First-principles data

Crystal & Symmetry & Case & Method & Remark & Result \\
\hline
diamond-cubic Ge & Fd-3m, #227 & Bi–C defect pair (Bi_Ge–C_Ge), total magnetic moment 1 μB for q = 0 and 0 μB for q = -1 & DD-r2SCAN & - & (0/-1) level relative to the valence band maximum 0.62 eV; (0/-1) level's depth below the conduction band minimum 0.08 eV \\
amorphous oxide of Ga and Zn in the atomic ratio 1:2 & - & Zn atom (bonded to 4 O; 3.89 Å from the defect) at interstitial H (charge +1; as a hydroxyl; nearest metals Zn at 2.4 Å, Zn at 2.5 Å, Ga at 2.6 Å, Zn at 2.7 Å and Ga at 3.4 Å) & r2SCAN & not checked against measurements; a learned potential made the glass; includes a lasting rearrangement of the glass; without the cell's charged background, about 0.2 eV higher per unit of positive charge; with the core hole its sign may differ & ΔE_B(Zn 1s, initial state) with respect to the pristine-film Zn average 0.47 eV; Zn 1s binding energy shift without final-state effects, relative to the same atom in the absence of the defect 0.00 eV \\
beta-Ga2O3 & C2/m, #12 & Ca–vacancy defect pair (Ca_Ga–Vac_O), CN(Ga site) = 6 O at 2.00 Å on average, CN(O site) = 3 Ga at 1.87 Å on average, total moment 1 μ_B in the 0 charge state and 0 μ_B in the -1 charge state, using the metastable structure of the 0 charge state & DD-r2SCAN & one charge is never the lowest (negative U); such values missed their lab check & 0 K emission peak width (FWHM) for capture of a CBM electron by the 0 charge state 0.55 eV \\
clean MgO(100) surface & - & ordered monolayer of the carboxylic acid C5H10O2 (R-COOH → RCOO* + H*, R = butyl, H* on a surface anion), 3.25 molecules per square nanometre, with 2 in the computational cell & optB88-vdW on rev-vdW-DF2 geometries & this kind of calculation missed its lab check; such changes were mostly too negative & coating-induced vacuum level shift without band bending 0.46 eV \\
cyclo[C(CH3)(SiCl3)CHCHCHCH] adsorbed on Si-terminated HfSi(210) (axes b < c < a) & - & - & rev-vdW-DF2 & this method missed its lab check on binding energies & ΔG_ads (harmonic approximation, 200 °C, 10 Pa) 0.22 eV; ΔG_ads (harmonic approximation, 300 °C, 10 Pa) 0.53 eV; ΔG_ads (harmonic approximation, 400 °C, 10 Pa) 0.83 eV \\
β-Si3N4(0001) with 6.0 NH2 and 6.0 NH per nm² & - & etch step (*N)2(*NH)SiF + HF(g) → (*N)2SiF2···*NH2 (HF adding across the Si-N back bond (to *NH)), 1.50 nm² cell & transition-state theory on ωB97M-V//r2SCAN+rVV10 with a CCSD(T) cluster correction & r2SCAN+rVV10 missed its lab check on barriers & log10 of the rate per vacant site in s⁻¹ for barrier crossing from the gas phase, 1 Torr and 250 °C -6.3; log10 of the rate per vacant site in s⁻¹ for barrier crossing from the gas phase, 1 Torr and 600 °C -2.8; log10(k/s⁻¹) from the adsorbed state at 25 °C -13.1; log10(k/s⁻¹) from the adsorbed state at 250 °C -2.1; log10(k/s⁻¹) from the adsorbed state at 600 °C 3.7 \\
Si(OH)3-OSi(CH3)3 (cluster model of a silylated oxide or low-k film) undergoing Si-O bond cleavage in water by HF with H3O⁺ & - & 1 M pre-complexed etchant, +3 explicit H2O, associative route & r2SCAN-D4/SMD//B3LYP-D4 & this method missed its lab check & Gibbs free energy change for forming the third intermediate (adduct) from the isolated reactants at 25 °C 33.2 kJ mol⁻¹; relative Gibbs energy of TS4 (Si-O bond breaking, 25 °C, separated reactants set to zero) 37.7 kJ mol⁻¹; ΔG of the product complex vs. separated reactants (25 °C) 11.3 kJ mol⁻¹ \\
gaseous TaF4(NiPr2) & - & name: (diisopropylamido)tetrafluorotantalum & ωB97X-D3(BJ) & - & maximum F-Ta-N angle 111 degrees \\